S_Si in zinc-blende Si0.5Ge0.5 (T_d-symmetric defect with charge q = +2 in the ordered alloy) was studied in r2SCAN meta-GGA, where its mean distance from S to 4 Ge neighbours (for the defect's S, 64-site cell, one k-point) equals 2.513 Å and its net spin moment equals 0 μB.